Calculated properties

Formula & System & Method & Remark & Reaction energy with each species adsorbed separately [eV] \\
\hline
reaction Ru(Me-amd)2(CO)2* → Ru(Me-amd)(CO)2* + Me-amd* on Ru(10-15) & Me-amd: N,N'-dimethylacetamidinate & optB88-vdW//rev-vdW-DF2 & this method puts whole depositions too far uphill & -1.56 \\